Simulation summary

1. Pb5GeO8 (P-1), lattice parameters set to SnPb5O8 values: LAK threshold energy for strong absorption (10 per micrometer) 2.905 eV, reflectivity at 589 nm 18.59 %, real refractive index (589 nm) 2.516, extinction coefficient at 589 nm 0.000, real refractive index (193 nm) 1.628, extinction coefficient at 193 nm 1.439
2. zinc sulphide (ZnS) (P63/mmc): OFR2 threshold energy for strong absorption (10 per micrometer) 3.076 eV, reflectivity at 589 nm 18.86 %, real refractive index (589 nm) 2.534, extinction coefficient at 589 nm 0.058, real refractive index (193 nm) 2.077, extinction coefficient at 193 nm 1.863; vs observed: ZnS (phase not stated): refractive index 2.356 (298 K)
3. Pb2HfSrO6 (F-43m), lattice parameters set to CaHfPb2O6 values: hybrid DFT (HSE06) threshold energy for strong absorption (10 per micrometer) 5.012 eV, reflectivity at 589 nm 13.46 %, real refractive index (589 nm) 2.159, extinction coefficient at 589 nm 0.000, real refractive index (193 nm) 2.103, extinction coefficient at 193 nm 1.261
4. HfO3 (Cmcm): HSE06+D3(BJ) threshold energy for strong absorption (10 per micrometer) 7.981 eV, reflectivity at 589 nm 9.607 %, real refractive index (589 nm) 1.898, extinction coefficient at 589 nm 0.000, real refractive index (193 nm) 2.183, extinction coefficient at 193 nm 0.021
5. MgBe7S5Se3 (P3m1): vdW-DF2 threshold energy for strong absorption (10 per micrometer) 4.868 eV, reflectivity at 589 nm 17.75 %, real refractive index (589 nm) 2.456, extinction coefficient at 589 nm 0.000, real refractive index (193 nm) 3.721, extinction coefficient at 193 nm 2.143
6. BaCdNH (P63mc): DFT (r2SCAN) threshold energy for strong absorption (10 per micrometer) 2.716 eV, reflectivity at 589 nm 24.20 %, real refractive index (589 nm) 2.920, extinction coefficient at 589 nm 0.205, extinction coefficient at 193 nm 1.186
7. SrCuSF (P4/nmm), -3.6% uniaxial strain along [001]: DFT (r2SCAN) threshold energy for strong absorption (10 per micrometer) 3.156 eV, reflectivity at 589 nm 18.50 %, real refractive index (589 nm) 2.510, extinction coefficient at 589 nm 0.009, real refractive index (193 nm) 2.006, extinction coefficient at 193 nm 0.881
8. andalusite (Al2SiO5), under an applied pressure of 16 GPa: GW (G0W0 from HSE06) threshold energy for strong absorption (10 per micrometer) 10.39 eV, reflectivity at 589 nm 4.590 %, real refractive index (589 nm) 1.545, extinction coefficient at 589 nm 0.000, real refractive index (193 nm) 1.617, extinction coefficient at 193 nm 0.000; vs observed: Al2SiO5 (andalusite, Pnnm) at ambient pressure: refractive index 1.64 (at 589 nm, single value)
9. GaCu2AsSe4 (I-4): PBE0-1/3 threshold energy for strong absorption (10 per micrometer) 2.815 eV, reflectivity at 589 nm 29.46 %, real refractive index (589 nm) 3.374, extinction coefficient at 589 nm 0.000, real refractive index (193 nm) 2.894, extinction coefficient at 193 nm 1.555
10. Na5InF8 (R-3m), started as C2/m: DFT (r2SCAN) threshold energy for strong absorption (10 per micrometer) 7.404 eV, reflectivity at 589 nm 2.055 %, real refractive index (589 nm) 1.335, extinction coefficient at 589 nm 0.000, real refractive index (193 nm) 1.467, extinction coefficient at 193 nm 0.068
11. zinc blende magnesium selenide, biaxially strained by +3% in the (001) plane, cell otherwise fixed: DFT (PBEsol) threshold energy for strong absorption (10 per micrometer) 3.543 eV, reflectivity at 589 nm 18.43 %, real refractive index (589 nm) 2.505, extinction coefficient at 589 nm 0.003, real refractive index (193 nm) 2.262, extinction coefficient at 193 nm 1.764; vs observed: unstrained MgSe (rock salt, Fm-3m): refractive index 2.44 (at 589 nm)
12. CdAgCsSe2 (I-4m2): evGW0@r2SCAN threshold energy for strong absorption (10 per micrometer) 3.164 eV, reflectivity at 589 nm 19.98 %, real refractive index (589 nm) 2.614, extinction coefficient at 589 nm 0.076, real refractive index (193 nm) 2.396, extinction coefficient at 193 nm 1.301